crystal; symmetry; functional; remark; mixing energy relative to W₂MoO₉ and Cr₂MoO₉ in the Cmmm structure [meV atom⁻¹]
CrWMoO₉; P2/m; TPSS; doubtful: it includes the strain energy of another functional's geometry; 17.88